Calculated properties

According to DFT-LDA, the perovskite modification of PbTiO₃ (Amm2 phase, (001) film biaxially strained by 0%, pseudocubic setting with a ≤ b) (remark: not checked against measurements) has an a-axis length of 3.923 Å, a unit-cell dimension b of 3.923 Å, a c-axis lattice constant of 3.871 Å, a V/Z of 59.58 Å³ and an average M–X–M angle between connected octahedra of 169.0 degrees.
According to scalar-relativistic LDA, an isolated pair of neutral Ne and Te atoms (lowest electronic state found, head-on collision, by centre-of-mass energy) (remark: not checked against measurements) has a minimum internuclear distance at a collision energy of 1000 eV of 0.501 Å and a minimum internuclear distance at a collision energy of 3000 eV of 0.3327 Å.